Calculated properties

Formula; Space group; System; Functional; Remark; Result; experimental value
cadmium iodide (CdI2); -; two-dimensional (2D) nanosheet; SCAN; -; CBM depth below vacuum 3.80 eV; -
NbVW2; C2/m; -; SevenNet-l3i5 (machine-learned potential); -; bulk modulus K 252 GPa; -
Fe2Pt3; R-3m; spins alternating (11-20) planes; r2SCAN+rVV10; doubtful: it includes the strain energy of another functional's geometry; ΔE relative to the FM-initialized calculation 135.7 meV per Fe atom; -
ScLuMg6; P-6m2, no. 187; -; PET-OMAD-S (machine-learned potential); without LO-TO splitting; highest phonon wavenumber at q = 0 (without LO–TO splitting) 251 cm⁻¹; -
Zn3S2Se; P3m1, no. 156; +1% biaxial strain in the (0001) plane; PBEsol; -; mean atomic volume 20.5 Å³/atom; -
Ca2SrF6; I4/mmm, no. 139; -; PBE; -; calculated Eg^dir 7.068 eV; -
bismuth monoselenide (BiSe); P6_3/mmc, no. 194; -; PBE+D3(BJ); -; formation enthalpy -0.18 eV atom⁻¹; BiSe (P-3m1): formation enthalpy = -48.1 kJ/mol (298.15 K, direct synthesis calorimetry)
AuIn8Sb; C222; -; PET-OMat-S (machine-learned potential); -; mean atomic volume 27.7 Å³/atom; -
ZrHfSiGeTe8; -; two-dimensional (2D) nanosheet, +2% uniaxial strain along a shortest lattice vector; revPBE; -; CBM depth below vacuum 3.93 eV; -
Sn2Ag; Fm-3m, no. 225; -; MS2; -; mean atomic volume 24.6 Å³/atom; -
ordered ZnS0.5Te0.5; P3m1, no. 156; P3m1 order with 38% unlike pairs; PBEsol+U; doubtful: it includes the strain energy of another functional's geometry; total energy minus that of the P3m1 configuration in which 25% of pairs are unlike 2.374 meV per atom; -
VTiO3; R3c, no. 161; -; PBE; -; calculated Eg^dir 0.575 eV; -
IrMo3; Pmm2, no. 25; -; LAK; doubtful: it includes the strain energy of another functional's geometry; formation enthalpy 0.11 eV atom⁻¹; -
magnesium titanate (MgTiO3); P4mm, no. 99; -; PBE; doubtful; directionally averaged hole effective mass (harmonic mean) 1.408 mₑ; -
ScB2P3; Cmcm; -; PBEsol; -; near-Fermi-level density of states (DOS, window half-width ≈ 0.4 eV) 0.258 states/eV per atom; -
Co9PtFeMn; P3m1, no. 156; +2% biaxial strain in the (0001) plane, other dimensions held; PBE; doubtful; E_strain 11.91 meV per atom; -